Calculated properties

crystal & case & method & remark & result \\
\hline
a-In–Ga–Zn–O with cation ratio In:Ga:Zn = 1:3:2 & O atom (neighbours Ga at 1.93 Å (which has 3 O), Ga at 1.97 Å (4 O), Zn at 2.10 Å (5 O), In at 2.27 Å (5 O); 2.87 Å from the defect) at an O vacancy (charge 0; the missing O was bonded to 2 Ga and 1 Zn; nearest metals Ga at 1.5 Å, Ga at 1.5 Å, Zn at 2.0 Å, Ga at 2.9 Å and Zn at 3.5 Å) & r²SCAN with a full core hole & such values missed their lab check; a learned potential made the glass & shift of the onset of the O K-edge absorption (relative to the same atom without the defect) -0.45 eV; shift of the centroid of the O K-edge absorption (relative to the same atom without the defect) -0.02 eV \\
amorphous In-Ga-Zn oxide (In:Ga:Zn = 1:3:6) & O atom (neighbours Zn at 1.95 Å (which has 4 O), Ga at 1.96 Å (3 O), Zn at 1.98 Å (4 O), In at 2.21 Å (5 O); 3.21 Å from the defect) at an O vacancy (charge 0; the missing O was bonded to 1 Ga and 2 Zn; nearest metals Zn at 1.3 Å, Ga at 1.6 Å, Ga at 2.8 Å, Zn at 2.9 Å and Zn at 3.4 Å) & r²SCAN with a full core hole & such values missed their lab check; a learned potential made the glass & shift of the onset of the O K-edge absorption (relative to the same atom without the defect) 0.12 eV; shift of the centroid of the O K-edge absorption (relative to the same atom without the defect) -0.11 eV \\
amorphous Ga-Zn oxide (Ga:Zn = 1:1) & O atom (neighbours Ga at 1.94 Å (which has 4 O), Zn at 2.01 Å (4 O), Zn at 2.04 Å (4 O), Ga at 2.14 Å (4 O); 2.61 Å from the defect) at an O vacancy (charge 0; the missing O was bonded to 3 Ga; nearest metals Ga at 1.6 Å, Ga at 1.7 Å, Ga at 2.4 Å, Zn at 3.0 Å and Zn at 3.4 Å) & r²SCAN with a full core hole & such values missed their lab check; a learned potential made the glass & shift of the onset of the O K-edge absorption (relative to the same atom without the defect) -0.16 eV; shift of the centroid of the O K-edge absorption (relative to the same atom without the defect) -0.17 eV \\
amorphous InGaZnO4 of low density (5.24 g/cm³) & O atom (of a hydroxyl; neighbours Zn at 1.91 Å (which has 3 O), Zn at 1.95 Å (4 O); H at 0.968 Å; 0.97 Å from the defect) at interstitial H (charge +1; as a hydroxyl; nearest metals Zn at 2.5 Å, Zn at 2.6 Å, Ga at 3.3 Å, Zn at 3.4 Å and In at 3.4 Å) & LAK with a full core hole on r²SCAN geometries & such values missed their lab check; a learned potential made the glass; includes a lasting rearrangement of the glass & shift of the onset of the O K-edge absorption (relative to the same atom without the defect) 2.03 eV; shift of the centroid of the O K-edge absorption (relative to the same atom without the defect) 0.96 eV \\
amorphous In-Ga-Zn oxide (In:Ga:Zn = 1:1:2) & O atom (of a hydroxyl; neighbours Zn at 2.03 Å (which has 4 O), Zn at 2.11 Å (5 O), In at 2.18 Å (6 O); H at 0.983 Å; 0.98 Å from the defect) at interstitial H (charge +1; as a hydroxyl; nearest metals In at 2.5 Å, Zn at 2.5 Å, Zn at 2.5 Å, Ga at 2.9 Å and In at 3.2 Å) & r²SCAN with a full core hole & such values missed their lab check; a learned potential made the glass & shift of the onset of the O K-edge absorption (relative to the same atom without the defect) 2.14 eV; shift of the centroid of the O K-edge absorption (relative to the same atom without the defect) 0.54 eV \\
a-In–Ga–Zn–O with cation ratio In:Ga:Zn = 3:2:1 & O atom (of a hydroxyl; neighbours Ga at 1.85 Å (which has 4 O), Zn at 2.18 Å (5 O); H at 0.972 Å; 0.97 Å from the defect) at interstitial H (charge +1; as a hydroxyl; nearest metals Ga at 2.4 Å, Zn at 2.5 Å, Ga at 3.1 Å, In at 3.2 Å and Zn at 3.7 Å) & LAK with a full core hole on r²SCAN geometries & such values missed their lab check; a learned potential made the glass & shift of the onset of the O K-edge absorption (relative to the same atom without the defect) 1.98 eV; shift of the centroid of the O K-edge absorption (relative to the same atom without the defect) 0.75 eV \\
amorphous ternary oxide containing indium and gallium in a mole ratio of 2 to 1 & O atom (neighbours In at 2.12 Å (which has 6 O), In at 2.15 Å (3 O), In at 2.19 Å (6 O); 3.67 Å from the defect) at an O vacancy (charge 0; the missing O was bonded to 4 In; nearest metals In at 1.8 Å, In at 2.1 Å, In at 2.3 Å, In at 2.7 Å and Ga at 3.7 Å) & LAK with a full core hole on r²SCAN geometries & such values missed their lab check; a learned potential made the glass & shift of the onset of the O K-edge absorption (relative to the same atom without the defect) 0.06 eV; shift of the centroid of the O K-edge absorption (relative to the same atom without the defect) -0.07 eV \\
amorphous In-Zn oxide (In:Zn = 1:1) & O atom (neighbours Zn at 1.89 Å (which has 3 O), Zn at 1.99 Å (4 O), Zn at 2.10 Å (6 O), In at 2.19 Å (6 O); 2.65 Å from the defect) at an O vacancy (charge 0; the missing O was bonded to 1 In and 3 Zn; nearest metals In at 1.9 Å, Zn at 2.0 Å, Zn at 2.3 Å, Zn at 2.4 Å and In at 2.9 Å) & r²SCAN with half a core hole & such values missed their lab check; a learned potential made the glass; it may ionize in a larger cell & shift of the onset of the O K-edge absorption (relative to the same atom without the defect) -0.34 eV; shift of the centroid of the O K-edge absorption (relative to the same atom without the defect) -0.08 eV \\
a-In–Ga–Zn–O with cation ratio In:Ga:Zn = 1:2:1 & O atom (neighbours Zn at 1.94 Å (which has 4 O), Ga at 1.99 Å (4 O), In at 2.10 Å (4 O), Zn at 2.11 Å (5 O); 2.41 Å from the defect) at an O vacancy (charge +2; the missing O was bonded to 1 In, 1 Ga and 1 Zn; nearest metals Zn at 2.5 Å, In at 2.8 Å, Ga at 2.9 Å, Ga at 3.2 Å and Zn at 3.3 Å) & LAK with a full core hole on r²SCAN geometries & such values missed their lab check; a learned potential made the glass & shift of the onset of the O K-edge absorption (relative to the same atom without the defect) -0.27 eV; shift of the centroid of the O K-edge absorption (relative to the same atom without the defect) -0.19 eV \\
amorphous ternary oxide containing indium and gallium in a mole ratio of 1 to 1 & O atom (neighbours Ga at 1.90 Å (which has 4 O), Ga at 1.93 Å (4 O), Ga at 1.98 Å (5 O); 2.38 Å from the defect) at an O vacancy (charge 0; the missing O was bonded to 3 Ga; nearest metals Ga at 1.5 Å, Ga at 1.6 Å, Ga at 2.4 Å, In at 3.4 Å and Ga at 3.4 Å) & r²SCAN with half a core hole & such values missed their lab check; a learned potential made the glass & shift of the onset of the O K-edge absorption (relative to the same atom without the defect) -0.50 eV; shift of the centroid of the O K-edge absorption (relative to the same atom without the defect) -0.30 eV \\
a-In–Ga–Zn–O with cation ratio In:Ga:Zn = 2:1:3 & O atom (of those within 4 Å) whose 1s level changes most at an O vacancy (charge +2) & LAK with a full core hole on r²SCAN geometries & such values missed their lab check; a learned potential made the glass; some sites include a lasting rearrangement of the glass & shift of the onset of the O K-edge absorption (relative to the same atom without the defect, mean over the 3 sites where it's bonded to 3 In and 1 Zn) -0.30 eV; shift of the onset of the O K-edge absorption (relative to the same atom without the defect, mean over the 5 sites where it's bonded to 1 In, 1 Ga and 2 Zn) -0.27 eV; shift of the onset of the O K-edge absorption (relative to the same atom without the defect, mean over the 7 sites where it's bonded to 1 In and 3 Zn) -0.25 eV; shift of the centroid of the O K-edge absorption (relative to the same atom without the defect, mean over 30 sites) -0.07 eV; shift of the centroid of the O K-edge absorption (relative to the same atom without the defect, lowest of 30 sites) -0.61 eV; shift of the centroid of the O K-edge absorption (relative to the same atom without the defect, highest of 30 sites) 0.57 eV \\
amorphous Ga-Zn oxide (Ga:Zn = 2:1) & O atom (neighbours Ga at 1.85 Å (which has 4 O), Zn at 1.94 Å (4 O), Zn at 2.09 Å (4 O), Zn at 2.14 Å (2 O); 2.93 Å from the defect) at an O vacancy (charge 0; the missing O was bonded to 1 Ga and 2 Zn; nearest metals Zn at 1.3 Å, Ga at 1.8 Å, Zn at 2.8 Å, Ga at 3.0 Å and Zn at 3.1 Å) & LAK with a full core hole on r²SCAN geometries & such values missed their lab check; a learned potential made the glass; includes a lasting rearrangement of the glass & shift of the onset of the O K-edge absorption (relative to the same atom without the defect) 0.02 eV; shift of the centroid of the O K-edge absorption (relative to the same atom without the defect) -0.25 eV \\
a-In–Ga–Zn–O with cation ratio In:Ga:Zn = 1:4:1 & O atom (neighbours Ga at 1.83 Å (which has 4 O), Ga at 1.90 Å (4 O), Zn at 2.00 Å (4 O); 2.4 Å from the defect) at an O vacancy (charge +2; the missing O was bonded to 2 Ga and 1 Zn; nearest metals Ga at 2.3 Å, Zn at 2.4 Å, Ga at 2.6 Å, Ga at 3.5 Å and Ga at 3.6 Å) & r²SCAN with half a core hole & such values missed their lab check; a learned potential made the glass & shift of the onset of the O K-edge absorption (relative to the same atom without the defect) 0.14 eV; shift of the centroid of the O K-edge absorption (relative to the same atom without the defect) -0.20 eV \\